Calculated properties

Calculations on Al5PSb4 [#160] with PET-OMAD-S+D3(BJ) (machine-learned potential) yield a min. optical phonon freq. at Γ (imag. as negative) of 36.50 cm-1. With r²SCAN, we obtain for FeY8Sb3Se4 [#166] a mass per unit volume of 5.706 g/cm³, a mean nearest-neighbour (NN) spacing of 2.884 Å, a lattice constant a of 8.382 Å, a c lattice constant of 20.78 Å and a mean bond length at the Se site for 6-fold coordination of 3.008 Å. Calculations on RuSr3Sb2O6 [#164] with PBEsol+DMFT yield a highest long-lived on-site d-electron moment in the paramagnetic (PM) phase of 0.076 Bohr magnetons, a max. instantaneous d moment of 1.033 Bohr magnetons and a quasiparticle mass renormalization of 1.047. Calculations on a (110) surface slab of Ag2ZrHf (approximately 7 Å thick, with Ti on the outermost Zr sites) with HSE06 yield a magnetic moment per atom of 0.34 μB per atom. Calculations on a neutral Mg vacancy (next to 4 In and 6 Mg) in Mg7In2Ga [P3m1] (70-atom cell, from the pure elements) with HSE06 (remark: doubtful: it includes the strain energy of another functional's geometry) yield a formation enthalpy of 0.52 eV. Calculations on HfTiCrN3 [#156] with MACE-MPA-0 (machine-learned potential) (remark: not the ground state) yield a min. optical phonon freq. at Γ (imag. as negative) of 96.09 cm-1. Calculations on the (11-20) surface of SrPb2Te3 [P-3m1] (6.9 Å film) with GW (G0W0@r2SCAN) yield a computed bandgap of 1.32 eV. With HISS, we obtain for InBiO2 [R-3m] a computed bandgap of 0.00 eV. Calculations on Sc2YN3(100) [#11] (16.9 Å thick film) with PBEsol yield an ionization potential of 3.10 eV. Calculations on RhCaP [#109] with PBEsol yield a min. optical phonon freq. at Γ (imag. as negative) of 94.49 cm-1. With PBEsol+DMFT, we obtain for Ni8Sb(001) [#139] (5.4 Å thick film) a highest long-lived on-site d-electron moment in the paramagnetic (PM) phase of 0.487 Bohr magnetons, a max. instantaneous d moment of 1.027 Bohr magnetons and a quasiparticle mass renormalization of 2.952. With r²SCAN, we obtain for a neutral As interstitial in Ti3C2As [P63/mmc] (48-atom cell, from the pure elements) a formation enthalpy of 5.29 eV. With r2SCAN+D3(BJ), we obtain for Zn4Rh5Si(101) [#123] (11.6 Å thick film) an E_surf of 2.66 J/m2. With PET-OMat-S (machine-learned potential), we obtain for CdAgCuSiTe4 [#5] an energy relative to the composition-weighted average of Cu2CdSiTe4 and Ag2CdSiTe4 in their I-42m forms of 1.083 meV atom⁻¹. Calculations on ZnSrSb2 [#139] with PBEsol yield an isotropic shear modulus μ (Hill approximation) of 24.08 GPa, a VRH-averaged elastic modulus E of 60.85 GPa, an elastic modulus C11 of 94.16 GPa, an elastic modulus C12 of 38.18 GPa, an elastic modulus C13 of 23.84 GPa and an elastic modulus C33 of 50.36 GPa. Calculations on the neutral Sb self-interstitial in Ga3In3P4Sb2 [#1] (36-atom supercell, referenced to the pure elements) with r2SCAN+D3(BJ)-ATM+SOC (remark: doubtful: it includes the strain energy of another functional's geometry) yield a formation enthalpy of 1.90 eV. Calculations on Sr3SSe2 [#71] with v2-sregTM (remark: doubtful) yield a me* of 0.40 m_e. With HSEsol+SOC, we obtain for a two-dimensional (2D) nanosheet of SnGeO3 [#14] (1L) an ionization potential of 6.54 eV. With HSE06, we obtain for a neutral N interstitial in HfNb2WN4 [P-6m2] (32-atom cell, from the pure elements) (remark: doubtful: it includes the strain energy of another functional's geometry) a formation enthalpy of 2.58 eV. With RS-DDH, we obtain for a neutral O-site vacancy (site 2 of 2) in AgCaAsO4 [#63] (supercell of 28 atoms) a computed largest eigenvalue gap in the neighborhood of the Fermi level of 4.365 eV and a computed HOMO-LUMO gap of 4.365 eV. With PBEsol+DMFT, we obtain for CrTiHf2N4 [#119] a highest long-lived on-site d-electron moment in the paramagnetic (PM) phase of 2.764 Bohr magnetons and a max. instantaneous d moment of 3.073 Bohr magnetons. With r²SCAN, we obtain for GaNiCoTi(110) [#216] (8.2 Å thick film) (remark: doubtful: it includes the strain energy of another functional's geometry) an E_surf of 2.15 J/m2. Calculations on BiAlO3 [#12] with WC (remark: doubtful: it includes the strain energy of another functional's geometry) yield a formation enthalpy of -2.13 eV/atom. With HISS, we obtain for CrCa2N3(100) [#2] (9.4 Å thick film) a conduction band minimum below the vacuum level of 1.22 eV.